Simulation summary

amorphous InGaZnO4, O atom (bonded to 1 In, 1 Ga and 1 Zn; 3.32 Å from the defect) at an O vacancy (charge +2; the missing O was bonded to 1 In, 2 Ga and 1 Zn; nearest metals Ga at 2.3 Å, In at 2.4 Å, Ga at 2.5 Å, Ga at 2.8 Å and Zn at 2.9 Å) by DFT (r2SCAN) (remark: such values missed their lab check; a learned potential made the glass) -> quadrupole coupling C_Q of ¹⁷O 5.23 MHz, field-gradient asymmetry η 0.35